First-principles data

NiAl in Pm-3m, in tension along [210], other stresses relaxed by r2SCAN meta-GGA => distance between the Ni-Ni neighbours that the load stretches most (at 12.5% tensile strain) 3.281 Å, distance between the Ni-Ni neighbours that the load stretches most (at 15% tensile strain) 3.364 Å, distance between the Ni-Ni neighbours that the load stretches most (at 17.5% tensile strain) 3.446 Å, distance between the Ni-Ni neighbours that the load stretches most (at 20% tensile strain) 3.528 Å, distance between the Ni-Ni neighbours that the load stretches most (at 22.5% tensile strain) 3.600 Å, distance between the Ni-Ni neighbours that the load stretches most (at 25% tensile strain) 3.671 Å
reaction of H3PO4 with Al(OH)2(H2O)–OAl(OH)2(H2O) (model compound for Al2O3) that cleaves the Al–O linkage in aqueous solution, plus 3 explicit H2O, etchant conc. 1 M, route beginning with attachment of the incoming group to the metal by LC-ωPBE-D3(BJ)/SMD//B3LYP-D4 (remark: this method missed its lab check; includes the metal's uptake of water; the metal may hold too few waters; forms with a further bridge, which can be much lower, were left out) => Gibbs energy of the reactant complex relative to the separated reactants (25 °C) -45.9 kJ/mol, Gibbs energy of the first transition state relative to the separated reactants (Al-O forms, 25 °C) -24.6 kJ/mol, Gibbs energy of the second transition state relative to the separated reactants (Al-O breaks, 25 °C) -16.2 kJ/mol, Gibbs energy of the product complex relative to the separated reactants (25 °C) -57.5 kJ/mol
NbC in Fm-3m, #225, migration of the Cd interstitial by r2SCAN meta-GGA => Bader charge of Cd (at the transition state) 0.43 e, magnetic moment of Cd (at the transition state) 0 μB, relaxation volume (at the transition state) 28.0 Å³, shortest Cd-C distance (at the transition state) 1.98 Å, shortest Cd-Nb distance (at the transition state) 2.33 Å
interstitial Mg solute atom in hydrogenated amorphous silicon carbonitride SiCN:H (21% H), 0 charge state, average over supercells by r2SCAN meta-GGA (remark: not checked against measurements; the glass is a bond-switching model; the guest binds to a flaw of the glass in some cells; a lower path may be missing; the glass settles at the lowest site, which raises the barrier) => barrier to migrate 10 Å from its lowest site 2.71 eV
NH3-assisted hydrolysis of the Si–N bond in the silicon nitride cluster model SiH(OH)2-NHSiH3 in aqueous solution, associative pathway, 3 additional explicit waters, etchant concentration 1 mol/L by ωB97M-V/SMD//B3LYP-D4 (remark: this method missed its lab check) => electronic energy of the reactant complex relative to the separated reactants -45.3 kJ/mol, electronic energy of the first transition state relative to the separated reactants (Si-O forms and H transfer) -13.2 kJ/mol, electronic energy of the first intermediate relative to the separated reactants (adduct) -38.8 kJ/mol, electronic energy of the second transition state relative to the separated reactants (H transfer) -12.8 kJ/mol, electronic energy of the second intermediate relative to the separated reactants (adduct) -46.6 kJ/mol, electronic energy of the third transition state relative to the separated reactants (Si-N breaks) -42.8 kJ/mol
Al(CH3)2Cl* → Al(CH3)2* + Cl* on Al3Sc(111) (Al/Sc-terminated) with 2.5 nm⁻² of preadsorbed acetylacetonate, 2.03 nm² cell, acac: acetylacetonate by harmonic transition-state theory on rev-vdW-DF2 (remark: this method missed its lab check on clean surfaces' barriers; the barrier may be too high, as the path starts above the reactants' lowest state; may be too fast, as any rise to the separated fragments isn't counted) => log10 of the forward rate constant in s⁻¹ (200 °C) 4.3, log10 of the forward rate constant in s⁻¹ (300 °C) 5.7, log10 of the forward rate constant in s⁻¹ (400 °C) 6.7, log10 of the reaction probability per collision from the gas (300 °C, if the layer doesn't block it) -1.1
In-Ga-O in the amorphous phase (In:Ga at. ratio 1:5), O atom (bonded to 3 Ga; 2.90 Å from the defect) at an O vacancy (charge 0; the missing O was bonded to 4 Ga; nearest metals Ga at 1.5 Å, Ga at 2.0 Å, Ga at 2.3 Å, Ga at 2.4 Å and Ga at 3.3 Å) by LAK on r2SCAN geometries (remark: such values missed their lab check; a learned potential made the glass) => quadrupole coupling C_Q of ¹⁷O 4.90 MHz
clean Cu2O(111) surface, C atom (bonded to 3 H and Si; one of 3 alike) of intact adsorbed SiMe3Cl, θ = 0.81 nm⁻² by r2SCAN ΔSCF on r2SCAN+rVV10 geometries (remark: its lab check passed, but had no case like this; another termination may be more stable; the surface is metastable, as it has a lower form; includes a rearrangement of the slab; at best metastable, as a reacted form is lower) => core-level C 1s binding energy (from the vacuum level of the adsorbate-free surface, calibrated to one measured line) 289.79 eV